Calculated properties

DFT (r2SCAN) predicts that KTlO2 (space group R-3m, rhombohedral) has a rms displacement at 298 K (K, c) of 0.101 Å, a rms displacement at 298 K (K, perpendicular to c) of 0.112 Å, a rms displacement at 298 K (Tl, c) of 0.090 Å, a rms displacement at 298 K (Tl, perpendicular to c) of 0.073 Å, a rms displacement at 298 K (O, c) of 0.093 Å and a rms displacement at 298 K (O, perpendicular to c) of 0.094 Å.
DFT (r2SCAN) predicts that Ti5Ga4 (space group P63/mcm) (remark: has imaginary modes; without LO-TO splitting) has a highest zone-center phonon of 320 cm⁻¹.
DFT (r2SCAN) predicts that YAg3Se3 (space group R-3, rhombohedral) has a strongest infrared line of 143 cm-1, a strongest infrared line's intensity of 626 km/mol, a total infrared intensity of 1554 km/mol and a highest polar longitudinal frequency of 204 cm-1.
HSE06+SOC predicts that electrons in SnTe2S6 (space group C2/m, monoclinic) has a Seebeck coefficient at 300 K (doping 1e+18 per cm³) of -376 μV/K, a Seebeck coefficient at 300 K (doping 1e+19 per cm³) of -189 μV/K, a Seebeck coefficient at 300 K (doping 1e+20 per cm³) of -71 μV/K and a Seebeck coefficient at 300 K (doping 1e+21 per cm³) of -34 μV/K.
HSE06+SOC gives holes in LaTaO4 (space group Cmc21) a Seebeck coefficient at 900 K (doping 1e+18 per cm³) of 840 μV/K, a Seebeck coefficient at 900 K (doping 1e+19 per cm³) of 642 μV/K, a Seebeck coefficient at 900 K (doping 1e+20 per cm³) of 444 μV/K and a Seebeck coefficient at 900 K (doping 1e+21 per cm³) of 247 μV/K.
HSE06+SOC predicts that electrons in ordered AgTe0.5SeS0.5 (space group Cc, monoclinic) has a Seebeck coefficient at 600 K (doping 1e+18 per cm³) of -617 μV/K, a Seebeck coefficient at 600 K (doping 1e+19 per cm³) of -421 μV/K, a Seebeck coefficient at 600 K (doping 1e+20 per cm³) of -236 μV/K and a Seebeck coefficient at 600 K (doping 1e+21 per cm³) of -90 μV/K.
DFT (r2SCAN) gives pyrochlore Gd2Sn2O7 a sizes of spin moments (with spin-orbit coupling, Gd) of 6.82 μB.
DFT (r2SCAN) gives ordered In0.875Ga0.125P (space group F-43m, cubic) a band gap's slope at 300 K of -0.31 meV/K, a band gap's zero point shift of -68 meV, a band gap's shift at 300 K of -127 meV, a band gap's change from 0 to 300 K of -59 meV and a mean electronic permittivity of 9.70.